Computed values

1. Sr2AgLiAs2 (space group P-4m2, no. 115): DFT-LDA energy of mixing from LiSrAs and AgSrAs in the P4/nmm structure -16.38 meV/atom